Calculated properties

When the (100) surface of NbW4 (space group C2/m) (6.5 Å film) is calculated with PBEsol+DMFT, the max. long-lived d moment (PM state) is 0.040 μB, the max. d-shell μ$_{inst}$ is 1.684 μB and the quasiparticle mass renormalisation is 1.006. When the cubic Mg$_{2}$ScPd (110) surface (space group F-43m) (4.7 Å thick layer) is calculated with PBEsol+DMFT, the max. long-lived d moment (PM state) is 0.000 μB, the max. d-shell μ$_{inst}$ is 0.610 μB and the quasiparticle mass renormalisation is 1.001. We ran PBEsol+DMFT on hexagonal Hf$_{3}$Zr$_{3}$CoIn$_{2}$ (space group P-62m) and found that its max. long-lived d moment (PM state) is 0.089 μB, its max. d-shell μ$_{inst}$ is 1.452 μB and its quasiparticle mass renormalisation is 1.024. We ran PBEsol+DMFT on a zinc atom occupying a platinum lattice site in L12 Fe$_{3}$Pt (space group Pm-3m) (25% Zn-doped) and found that its max. long-lived d moment (PM state) is 1.842 μB and its max. d-shell μ$_{inst}$ is 2.412 μB. When a (110)-oriented slab of MnRhTe (thickness ≈ 11 Å, indices referred to the ordered cell) is calculated with PBEsol+DMFT, the max. long-lived d moment (PM state) is 3.969 μB and the max. d-shell μ$_{inst}$ is 4.053 μB. We ran PBEsol+DMFT on Fe2P (space group Pnma) and found that its max. long-lived d moment (PM state) is 0.882 μB, its max. d-shell μ$_{inst}$ is 1.905 μB and its quasiparticle mass renormalisation is 1.940. We ran PBEsol+DMFT on Fe3Al (space group Immm) and found that its max. long-lived d moment (PM state) is 2.200 μB and its max. d-shell μ$_{inst}$ is 2.531 μB. We ran PBEsol+DMFT on the tetragonal Ta$_{2}$NbGa$_{2}$ (100) surface (space group P4/mbm) (3.4 Å thick layer) and found that its max. long-lived d moment (PM state) is 0.246 μB, its max. d-shell μ$_{inst}$ is 1.756 μB and its quasiparticle mass renormalisation is 1.077. When Al substituting for B in La2RhNiB2N2 (space group P-4m2) (12.5% Al) is calculated with PBEsol+DMFT, the max. long-lived d moment (PM state) is 0.051 μB and the max. d-shell μ$_{inst}$ is 1.224 μB. We ran PBEsol+DMFT on the (110) surface of ZrNb4Mn5 (space group P4/mmm) (4.3 Å film) and found that its max. long-lived d moment (PM state) is 1.223 μB, its max. d-shell μ$_{inst}$ is 2.326 μB and its quasiparticle mass renormalisation is 1.952. When the trigonal Ti$_{5}$Co$_{7}$ (10-10) surface (space group P-3m1) (8.2 Å thick layer) is calculated with PBEsol+DMFT, the max. long-lived d moment (PM state) is 0.357 μB, the max. d-shell μ$_{inst}$ is 1.684 μB and the quasiparticle mass renormalisation is 1.398. We ran PBEsol+DMFT on the tetragonal YCo$_{2}$P$_{2}$ (100) surface (space group P4/nmm) (3.9 Å thick layer) and found that its max. long-lived d moment (PM state) is 0.567 μB, its max. d-shell μ$_{inst}$ is 1.491 μB and its quasiparticle mass renormalisation is 1.715.